Calculated properties

formula; symmetry; functional; remark; mixing energy relative to CoNi₃ and FeNi₃ in the I4/mmm structure [meV atom⁻¹]
Fe₃CoNi₁₂; No. 38; hybrid DFT (HSE06); doubtful: it includes the strain energy of another functional's geometry; -2.254